crystal & space group & case & method & surface energy [J/m2] \\
\hline
CrVO$_{4}$-III(110) surface & - & 4.6 Å thick layer & PET-OMat-S (machine-learned potential) & 0.43 \\
ordered Hf$_{0.5}$Zr$_{0.5}$O$_{2}$(010) surface & Pmmn, No. 59 & 3.5 Å thick layer & DFT-LDA & 1.21 \\